Calculated properties

r2SCAN+rVV10 predicts that the etch step (*O)3SiF + H2O(g) → (*O)2SiF(OH) + *OH (H2O breaking the Si-O back bond) on α-cristobalite SiO2(101) with 4.9 NH2 per nm² (1.63 nm² cell) (remark: this method missed its lab check on barriers; the surface is metastable, as it has a lower form) has an activation barrier (from the adsorbed state) of 1.36 eV, a transition-state energy (relative to the separated reactants) of 0.84 eV and a reverse barrier of 1.10 eV.